## a-InGaZnO<sub>4</sub> (cooling rate 270 K/ps), O atom (bonded to 1 In and 3 Zn at 1.97 to 2.20 Å), defect-free, quenched sample 4
LAK on r2SCAN geometries results
remark: such values missed their lab check; a learned potential made the glass
¹⁷O C_Q: 2.16 MHz